DFT results

SrCu2Ge2 (space group P4/nmm) by r²SCAN → unscreened free-electron (Drude) plasma energy 5.73 eV, smallest principal value of unscreened ħω_p 4.56 eV, lowest plasmon energy 13.61 eV, −ε_1/ε_2 at 633 nm 1.1, solar absorptance at zero transmittance 34 %, daylight transmittance of a 10 nm film 50 %
Ca2MgZn4In3 (space group P-4m2, no. 115) by r²SCAN → unscreened free-electron (Drude) plasma energy 5.69 eV, smallest principal value of unscreened ħω_p 5.39 eV, lowest plasmon energy 11.49 eV, solar absorptance at zero transmittance 35 %, daylight transmittance of a 10 nm film 22 %, spectral width of the hyperbolic regime 0.00 eV
Hf3RuAl3Si2 (space group P-62m) by r²SCAN → unscreened free-electron (Drude) plasma energy 2.95 eV, smallest principal value of unscreened ħω_p 2.88 eV, lowest plasmon energy 18.51 eV, solar absorptance at zero transmittance 46 %, daylight transmittance of a 10 nm film 21 %, spectral width of the hyperbolic regime 0.00 eV
HfCo4Ni (space group F-43m) by r²SCAN → unscreened free-electron (Drude) plasma energy 3.70 eV, lowest plasmon energy 10.03 eV, −ε_1/ε_2 at 633 nm 0.09, solar absorptance at zero transmittance 35 %, daylight transmittance of a 10 nm film 20 %, average imaginary part of the interband relative permittivity (800–2500 nm) 58
Rh7Ir3 (space group C2/m, no. 12) by r²SCAN → unscreened free-electron (Drude) plasma energy 8.52 eV, smallest principal value of unscreened ħω_p 7.76 eV, lowest plasmon energy 9.10 eV, −ε_1/ε_2 at 633 nm 0.96, solar absorptance at zero transmittance 17 %, daylight transmittance of a 10 nm film 9 %
Nb4BTe5 (space group C2/m, no. 12) by r²SCAN → unscreened free-electron (Drude) plasma energy 2.19 eV, smallest principal value of unscreened ħω_p 0.98 eV, lowest plasmon energy 19.01 eV, solar absorptance at zero transmittance 53 %, daylight transmittance of a 10 nm film 31 %, spectral width of the hyperbolic regime 0.00 eV
ScPt2In7 (space group I4/mmm, no. 139) by r²SCAN → unscreened free-electron (Drude) plasma energy 5.57 eV, smallest principal value of unscreened ħω_p 4.48 eV, lowest plasmon energy 12.40 eV, −ε_1/ε_2 at 633 nm 0.22, solar absorptance at zero transmittance 30 %, daylight transmittance of a 10 nm film 19 %
WPt2Cu (space group P4/mmm) by r²SCAN → unscreened free-electron (Drude) plasma energy 5.96 eV, smallest principal value of unscreened ħω_p 5.57 eV, −ε_1/ε_2 at 633 nm 0.12, solar absorptance at zero transmittance 35 %, daylight transmittance of a 10 nm film 17 %, spectral width of the hyperbolic regime 0.00 eV
La3Pt2Cu2Si4 (space group Immm, no. 71) by r²SCAN → unscreened free-electron (Drude) plasma energy 3.38 eV, smallest principal value of unscreened ħω_p 2.87 eV, lowest plasmon energy 14.42 eV, solar absorptance at zero transmittance 48 %, daylight transmittance of a 10 nm film 37 %, spectral width of the hyperbolic regime 0.00 eV
PdSn4 (space group Ccce, no. 68) by r²SCAN → unscreened free-electron (Drude) plasma energy 4.60 eV, smallest principal value of unscreened ħω_p 4.33 eV, lowest plasmon energy 14.13 eV, −ε_1/ε_2 at 633 nm 0.42, solar absorptance at zero transmittance 28 %, daylight transmittance of a 10 nm film 12 %
Hf3Zn5 (space group Cmcm, no. 63) by r²SCAN → unscreened free-electron (Drude) plasma energy 3.44 eV, smallest principal value of unscreened ħω_p 3.30 eV, lowest plasmon energy 14.99 eV, −ε_1/ε_2 at 633 nm 0.44, solar absorptance at zero transmittance 41 %, daylight transmittance of a 10 nm film 34 %
La3Pd2PtIn3 (space group P-62m, no. 189) by r²SCAN → unscreened free-electron (Drude) plasma energy 3.16 eV, smallest principal value of unscreened ħω_p 2.75 eV, lowest plasmon energy 11.77 eV, solar absorptance at zero transmittance 45 %, daylight transmittance of a 10 nm film 27 %, spectral width of the hyperbolic regime 0.00 eV
Hf6O (space group R-3, no. 148) by r²SCAN → unscreened free-electron (Drude) plasma energy 2.19 eV, smallest principal value of unscreened ħω_p 2.04 eV, lowest plasmon energy 16.16 eV, solar absorptance at zero transmittance 45 %, daylight transmittance of a 10 nm film 21 %, spectral width of the hyperbolic regime 0.00 eV
Zr4BiAs2P (space group P-6m2) by r²SCAN → unscreened free-electron (Drude) plasma energy 2.51 eV, smallest principal value of unscreened ħω_p 1.91 eV, lowest plasmon energy 17.90 eV, −ε_1/ε_2 at 633 nm 0.11, solar absorptance at zero transmittance 45 %, daylight transmittance of a 10 nm film 28 %
YbAl2 (space group Fd-3m) by r²SCAN → unscreened free-electron (Drude) plasma energy 4.35 eV, lowest plasmon energy 14.24 eV, −ε_1/ε_2 at 633 nm 0.07, solar absorptance at zero transmittance 35 %, daylight transmittance of a 10 nm film 20 %, average imaginary part of the interband relative permittivity (800–2500 nm) 52
Hf5ZrRu6 (space group Cmmm, no. 65) by r²SCAN → unscreened free-electron (Drude) plasma energy 4.17 eV, smallest principal value of unscreened ħω_p 4.07 eV, lowest plasmon energy 12.75 eV, solar absorptance at zero transmittance 47 %, daylight transmittance of a 10 nm film 22 %, spectral width of the hyperbolic regime 0.00 eV
Tb3CuAl3Ge2 (space group P-62m, no. 189) by r²SCAN → unscreened free-electron (Drude) plasma energy 3.43 eV, smallest principal value of unscreened ħω_p 2.95 eV, lowest plasmon energy 15.16 eV, solar absorptance at zero transmittance 46 %, daylight transmittance of a 10 nm film 20 %, spectral width of the hyperbolic regime 0.00 eV
Hf2Cu3Au (space group P4mm, no. 99) by r²SCAN → unscreened free-electron (Drude) plasma energy 3.30 eV, smallest principal value of unscreened ħω_p 2.58 eV, lowest plasmon energy 11.87 eV, solar absorptance at zero transmittance 48 %, daylight transmittance of a 10 nm film 21 %, spectral width of the hyperbolic regime 0.00 eV
Y4ZnAl3 (space group P4/mmm, no. 123) by r²SCAN → unscreened free-electron (Drude) plasma energy 3.38 eV, smallest principal value of unscreened ħω_p 3.01 eV, lowest plasmon energy 13.41 eV, −ε_1/ε_2 at 633 nm 0.06, solar absorptance at zero transmittance 43 %, daylight transmittance of a 10 nm film 18 %
Ni2IrZn (space group Pmm2, no. 25) by r²SCAN → unscreened free-electron (Drude) plasma energy 4.60 eV, smallest principal value of unscreened ħω_p 3.93 eV, lowest plasmon energy 14.45 eV, −ε_1/ε_2 at 633 nm 0.43, solar absorptance at zero transmittance 32 %, daylight transmittance of a 10 nm film 19 %
HfIrPdZn (space group I-4m2, no. 119) by r²SCAN → unscreened free-electron (Drude) plasma energy 5.10 eV, smallest principal value of unscreened ħω_p 2.68 eV, lowest plasmon energy 14.56 eV, solar absorptance at zero transmittance 41 %, daylight transmittance of a 10 nm film 26 %, spectral width of the hyperbolic regime 0.00 eV
Tb3Pt2Ga9 (space group Immm, no. 71) by r²SCAN → unscreened free-electron (Drude) plasma energy 4.03 eV, smallest principal value of unscreened ħω_p 2.78 eV, lowest plasmon energy 14.79 eV, solar absorptance at zero transmittance 42 %, daylight transmittance of a 10 nm film 18 %, spectral width of the hyperbolic regime 0.00 eV
Ti6Fe5 (space group Immm) by r²SCAN → unscreened free-electron (Drude) plasma energy 4.23 eV, smallest principal value of unscreened ħω_p 3.92 eV, lowest plasmon energy 10.28 eV, solar absorptance at zero transmittance 44 %, daylight transmittance of a 10 nm film 13 %, spectral width of the hyperbolic regime 0.00 eV
CaPtInSn (space group C2/m, no. 12) by r²SCAN → unscreened free-electron (Drude) plasma energy 4.37 eV, smallest principal value of unscreened ħω_p 3.88 eV, lowest plasmon energy 12.52 eV, solar absorptance at zero transmittance 43 %, daylight transmittance of a 10 nm film 26 %, spectral width of the hyperbolic regime 0.00 eV